We ran DD-RSH-CAM on a gallium substitutional on molybdenum in rhombohedral molybdenum disulfide (remark: a charge may not be stable; this method missed its lab check) and found that its minimum stable charge state is -3 e.
We ran HSE06 on a cobalt substitutional on yttrium in Al3 N4 Y1 [Cm] (ordered alloy) (remark: this method missed its lab check) and found that its minimum stable charge state is -1 e.
When an interstitial ruthenium atom in Al1 As4 In3 [P-43m] (ordered alloy) is calculated with DD-RSH-CAM (remark: a lower state may be missing; this method missed its lab check), the minimum stable charge state is 0.00 e.
When C on Ge's site in Ge4Se3S [P-1] (an ordered alloy, on the 2i site with 3 Se neighbours at a mean 2.55 Å) is calculated with HSE06, the minimum stable charge state is 0.00 e.
We ran r²SCAN with HSE06 band edges on a nitrogen substitutional on oxygen in magnesium oxide [Fm-3m] (remark: this method missed its lab check) and found that its minimum stable charge state is -1 e.
When an interstitial silicon atom in Al7 In1 N8 [Cm] (ordered alloy) is calculated with DD-RSH-CAM (remark: a lower state may be missing; this method missed its lab check), the minimum stable charge state is -2 e.
We ran HSE06 on a sodium substitutional on indium in cubic indium oxide (substitutional on Wyckoff letter d (multiplicity 24), surrounded by 6 oxygen atoms averaging 2.19 Å away) and found that its minimum stable charge state is -2 e.
When an interstitial nitrogen atom in PZT 50/50 [R3m] is calculated with DD-RSH-CAM (remark: a lower state may be missing; the guest may have taken a host atom's site; a further charge may be stable; this method missed its lab check), the minimum stable charge state is -3 e.
We ran DD-RSH-CAM on a bromine substitutional on oxygen in hexagonal lanthanum oxide (at the 1a Wyckoff position with 6 La + 6 O neighbours, average distance 2.94 Å) (remark: a further charge may be stable; this method missed its lab check) and found that its minimum stable charge state is 0.00 e.
We ran DD-RSH-CAM on Ni on Ge's site in zinc-blende GeSi [F-43m] (remark: a further charge may be stable; a charge may not be stable; this method missed its lab check) and found that its minimum stable charge state is -2 e.
When interstitial F in anatase TiO2 [I41/amd] is calculated with DD-RSH-CAM (remark: a lower state may be missing; this method missed its lab check), the minimum stable charge state is -1 e.
When an oxygen substitutional on fluorine in rutile magnesium fluoride is calculated with HSE06 (remark: not checked against measurements), the minimum stable charge state is -1 e.
We ran r²SCAN with HSE06 band edges on a cobalt substitutional on beryllium in wurtzite beryllium oxide [P6_3mc] (remark: this method missed its lab check) and found that its minimum stable charge state is -3 e.
We ran DD-RSH-CAM on an iridium substitutional on silicon in α-silicon nitride [P31c] (6c Wyckoff site, 4 N neighbors, mean distance 1.74 Å) and found that its minimum stable charge state is -5 e.
When an interstitial boron atom in As1 Ge1 Se1 [Pnna] is calculated with HSE06 (remark: a lower state may be missing; this method missed its lab check), the minimum stable charge state is -1 e.
We ran HSE06 on an antimony substitutional on aluminum in Al7 B1 N8 [Cm] (ordered alloy, Wyckoff position 4b, coordinated by 4 N at an average distance of 1.90 Å) (remark: a charge may not be stable; the carriers may be the host's own) and found that its minimum stable charge state is -3 e.